DFT results

According to GAM, a Fe-for-Ru substitution in hexagonal RuI3 (ruthenium(III) iodide) [P63/mcm] (site fraction 1/6) (remark: doubtful: it includes the strain energy of another functional's geometry) has an energy of substitution of -0.35 eV.

At the optB88-vdW level, a Pd-for-Al substitution in chalcopyrite copper aluminum disulfide (site fraction 1/8) (remark: doubtful: it includes the strain energy of another functional's geometry) shows an energy of substitution of 3.48 eV.

At the r2SCAN+SOC level, a vanadium-for-Ta substitution (site 1 of 3) in monoclinic Ta5In [C2/m] (site fraction 1/20) (remark: doubtful: it includes the strain energy of another functional's geometry) shows an energy of substitution of -0.03 eV.

At the hybrid DFT (HSE06) level, a Hg-for-Ga substitution (site 1 of 2) in monoclinic SrGa4O7 [C2/c] (site fraction 1/8) (remark: doubtful: it includes the strain energy of another functional's geometry) shows an energy of substitution of 6.41 eV.

At the DFT (PBEsol) level, an As-for-Se substitution (site 1 of 3) in triclinic Sn5TeSe5 [P-1] (site fraction 1/15) shows an energy of substitution of 1.16 eV.

At the mBEEF level, Ga substituting for Pb (site 4 of 4) in Pb4Sn2S3Se3 [P1] (1 in 8) (remark: doubtful: it includes the strain energy of another functional's geometry) shows an energy of substitution of 1.04 eV.

At the DFT (r2SCAN) level, a Ga-for-W substitution in orthorhombic WMoS2Se2 [Pmn21] (site fraction 1/4) (remark: doubtful: it includes the strain energy of another functional's geometry) shows an energy of substitution of 4.11 eV.

At the hybrid DFT (HSE06) level, a Se-for-I substitution (site 1 of 2) in orthorhombic CsCrI3 (cesium chromium triiodide) [Pbcn] (site fraction 1/24) (remark: doubtful: it includes the strain energy of another functional's geometry) shows an energy of substitution of 0.90 eV.

According to DFT (r2SCAN), a Sb-for-Ge substitution (next to 1 S and 2 Se) in triclinic Ge7S3SeTe3 [P1] (site fraction 1/14) (remark: doubtful) has an energy of substitution of 0.27 eV.

According to SevenNet-l3i5 (machine-learned potential), Si substituting for Ga (next to 2 As, 1 P and 1 Sb) in Ga6PAs3Sb2 [C2] (1 in 24) has an energy of substitution of 0.77 eV.

At the vdW-DF-cx level, a Ta-for-Ti substitution in tetragonal Ti2Rh [I4/mmm] (site fraction 1/18) (remark: doubtful: it includes the strain energy of another functional's geometry) shows an energy of substitution of 0.42 eV.

At the DFT-LDA level, an Y-for-Nb substitution in rhombohedral perovskite potassium niobate (site fraction 1/7) (remark: doubtful: it includes the strain energy of another functional's geometry) shows an energy of substitution of 3.06 eV.

According to r2SCAN+rVV10, a Cl-for-S substitution in monoclinic BaCoSO [P21/m] (site fraction 1/8) has an energy of substitution of 0.34 eV.

At the DFT (PBEsol) level, a Mn-for-Ti substitution in orthorhombic CaTi2O4 [Cmcm] (site fraction 1/12) shows an energy of substitution of 3.06 eV.

At the DFT (PBEsol) level, a Li-for-Mg substitution in tetragonal Mg2Pt9Sb [P4/mmm] (site fraction 1/8) shows an energy of substitution of 0.94 eV.

According to optPBE-vdW, an Al-for-Hg substitution in trigonal HgPo (mercury polonide) [P3121] (site fraction 1/12) (remark: doubtful: it includes the strain energy of another functional's geometry) has an energy of substitution of -0.26 eV.